First-principles data

NH2 adsorbed on Si-terminated MnP-type RhSi(011) (axes b < a < c)
functional: optB88-vdW//rev-vdW-DF2
remark: the same calculation in rev-vdW-DF2 missed its lab check
formation energy (against NH3(g) and H2(g)): -0.95 eV

fluorine substituting for oxygen in amorphous indium gallium zinc oxide (In:Ga:Zn = 5:1:3), EF at CBM, vs. ½F2 and ½O2, original O-site coordination: 1 Zn (2.10 Å) + 3 In (2.10, 2.12, 2.33 Å)
functional: DD-PBE0
remark: a learned potential made the glass; not checked against measurements; one site in one model
formation energy (charge +1): -0.78 eV

single H2O inserted into amorphous In-Ga-Zn oxide (1:3:2 cation ratio) as an intact molecule or an OH pair, at a site beside a void where it rests at charge 0 as two hydroxyls, with O bonded to Ga at 1.91 Å, Zn at 2.05 Å, and O bonded to Zn at 2.03 Å, Zn at 2.06 Å, In at 2.17 Å, Fermi level at the conduction band minimum, against water vapour
functional: HISS
remark: a learned potential made the glass; not checked against measurements, and a related check on crystals missed; without dispersion; one site in one model; includes a lasting rearrangement of the glass
formation energy (charge 0): -1.40 eV

atomic Ir adsorbed on Ir(111) precovered with 3.9 O per nm², 1.03 nm² cell
functional: RPBE//rev-vdW-DF2
remark: the same calculation in rev-vdW-DF2 missed its lab check on clean surfaces
formation energy (against Ir(s)): 1.08 eV
change in adsorption energy from the clean surface (positive if weaker): -0.64 eV

one added water molecule (whole or as two hydroxyls) in amorphous In-Ga-Zn oxide (In:Ga:Zn = 4:2:3), at a site beside a void where it rests at charge 0 as two hydroxyls, with O bonded to In at 2.19 Å, In at 2.19 Å, Ga at 2.29 Å, and O bonded to In at 2.13 Å, In at 2.16 Å, Fermi level at the conduction band minimum, against water vapour
functional: r2SCAN
remark: a learned potential made the glass; not checked against measurements, and a related check on crystals missed; without dispersion; one site in one model
formation energy (charge 0): -0.86 eV

CNH adsorbed on the Si-terminated HfSi(210) surface (b < c < a)
functional: r²SCAN+rVV10//rev-vdW-DF2
remark: the same calculation in rev-vdW-DF2 missed its lab check
formation energy (against CH4(g), NH3(g) and H2(g)): 1.88 eV

CH2C(O)CHCO_ads on rhodium (111)
functional: rev-vdW-DF2
remark: this method missed its lab check
formation energy (against CH4(g), H2O(g) and H2(g)): 4.26 eV

SiHF adspecies on the Si-terminated (011) surface of IrSi (cell axes b < a < c)
functional: optB88-vdW//rev-vdW-DF2
remark: the same calculation in rev-vdW-DF2 missed its lab check
formation energy (against HF(g), SiH4(g) and H2(g)): -2.55 eV

N on O's site in amorphous In-Ga oxide (In:Ga = 1:2), mean over sites, Fermi level at the conduction band minimum, against ½N2 and ½O2
functional: DD-PBE0
remark: a learned potential made the glass; not checked against measurements, and a related check on crystals missed; a single hole may be bound too weakly
formation energy (charge 0): 4.73 eV

N2 interstitial in amorphous In-Ga oxide with a cation ratio of In:Ga = 1:5, cavity-adjacent position occupied in the 0 charge state by molecular N2, both N atoms uncoordinated by metal, εF at the CBM, chemical potential taken from N2 gas
functional: r2SCAN
remark: a learned potential made the glass; not checked against measurements; without dispersion; one site in one model
formation energy (charge 0): 0.54 eV

fluorine substituting for oxygen in amorphous indium gallium zinc oxide (In:Ga:Zn = 3:1:1), mean over sites, Fermi level at the conduction band minimum, against ½F2 and ½O2
functional: r2SCAN
remark: a learned potential made the glass; not checked against measurements; some sites trap no further electrons
formation energy (charge +1): -1.49 eV

SiCl2N(CH3)2 adsorbed on the Si-terminated TiSi(210) surface (b < c < a)
functional: rev-vdW-DF2
remark: this method missed its lab check
formation energy (against CH4(g), NH3(g), SiH4(g), HCl(g) and H2(g)): -2.01 eV

CoH on Al/Co-terminated CoAl(110)
functional: optB88-vdW//rev-vdW-DF2
remark: the same calculation in rev-vdW-DF2 missed its lab check
formation energy (against Co(s) and H2(g)): 0.61 eV

N_O in amorphous In-Zn oxide (In:Zn = 2:1), at an O site with original Zn–O bonds of 1.94 and 2.03 Å and In–O bonds of 2.19 and 2.20 Å, EF at the CBM, referenced to ½N2 and ½O2
functional: HSE06
remark: a learned potential made the glass; not checked against measurements, and a related check on crystals missed; a single hole may be bound too weakly; one site in one model
formation energy (charge 0): 4.80 eV

Ta(cyclo[CCHCHCHCH]) adsorbed on Si-terminated TaSi2(10-12)
functional: rev-vdW-DF2
remark: this method missed its lab check
formation energy (against Ta(s), CH4(g) and H2(g)): 4.17 eV

F on O's site in amorphous In-Ga-Zn oxide (In:Ga:Zn = 4:1:1), at an O site originally bonded to In at 2.12 Å, In at 2.15 Å, In at 2.17 Å, In at 2.20 Å, Fermi level at the conduction band minimum, against ½F2 and ½O2
functional: HSE06
remark: a learned potential made the glass; not checked against measurements; one site in one model; includes a lasting rearrangement of the glass
formation energy (charge -1): 1.14 eV

Al3Sc(111) slab, Al/Sc-terminated, with adsorbed atomic B
functional: rev-vdW-DF2
remark: this method missed its lab check; the surface itself rearranges; an adsorbed atom has sunk below the surface
formation energy (against BH3(g) and H2(g)): -0.33 eV

SiHCl adsorbed on Si-terminated C49-TiSi2(021) (axes a < c < b)
functional: RPBE//rev-vdW-DF2
remark: the same calculation in rev-vdW-DF2 missed its lab check
formation energy (against SiH4(g), HCl(g) and H2(g)): -0.95 eV

Hf(N(CH3)2)N adsorbed on Hf/N-terminated HfN(100)
functional: RPBE//rev-vdW-DF2
remark: the same calculation in rev-vdW-DF2 missed its lab check; the program warned about an electronic state
formation energy (against Hf(s), CH4(g), NH3(g) and H2(g)): 1.97 eV

Ru(dmbd)(CO)2 adsorbed on Ru(0001), dmbd: 2,3-dimethylbutadiene
functional: rev-vdW-DF2
remark: this method missed its lab check
formation energy (against Ru(s), CH4(g), H2O(g) and H2(g)): 6.28 eV

Ta(HN(CH3)2)N adsorbed on N-terminated ε-TaN(10-11)
functional: r²SCAN+rVV10//rev-vdW-DF2
remark: the same calculation in rev-vdW-DF2 missed its lab check
formation energy (against Ta(s), CH4(g), NH3(g) and H2(g)): -0.17 eV

self-trapped holes (a peroxide at charge +2) in amorphous InGaZnO4 of low density (5.53 g/cm³), on atoms within a few Å of an O site at the top of the valence band, originally bonded to Zn at 1.89 Å, Zn at 1.91 Å, In at 2.13 Å, Fermi level at the conduction band minimum, against the perfect film
functional: DD-PBE0
remark: a learned potential made the glass; not checked against measurements, and a related check on crystals missed; one site in one model
formation energy (charge +2): 4.55 eV

interstitial Cl in amorphous In-Ga-Zn oxide (In:Ga:Zn = 1:4:1), at a site where it rests at charge -1 as a chloride ion, with Cl bonded to Zn at 2.33 Å, In at 2.71 Å, Fermi level at the conduction band minimum, against ½Cl2
functional: HISS
remark: a learned potential made the glass; not checked against measurements; one site in one model
formation energy (charge -1): -1.56 eV

interstitial F in amorphous In-Ga-Zn oxide (In:Ga:Zn = 10:1:1), at a site where it rests at charge -1 as a fluoride ion, with F bonded to In at 2.24 Å, Zn at 2.42 Å, In at 2.50 Å, In at 2.64 Å, Fermi level at the conduction band minimum, against ½F2
functional: r2SCAN
remark: a learned potential made the glass; not checked against measurements; one site in one model
formation energy (charge -1): -3.19 eV